Simulation summary

r²SCAN+rVV10 predicts that initially clean Al(110) after adsorption of 17.8 O atoms per nm² (0.90 nm² cell) (remark: a rebuilt layer, which a real surface needn't reach; from a provisional projection) has a mean ICOHP per O–Al bond, added O with 3 Al neighbours of -5.32 eV and a ⟨ICOBI⟩(O–Al), added O, CN_Al = 3 of 0.52.
r²SCAN+rVV10 predicts that O-adsorbed NiAl(110) (θ = 17.3 O/nm², initially adsorbate-free surface) (0.92 nm² cell) (remark: a rebuilt layer, which a real surface needn't reach; from a provisional projection; r2SCAN+rVV10's magnetism here may be an artefact) has a mean ICOHP per O–Al bond, added O with 2 Al neighbours of -7.52 eV and a ⟨ICOBI⟩(O–Al), added O, CN_Al = 2 of 0.78.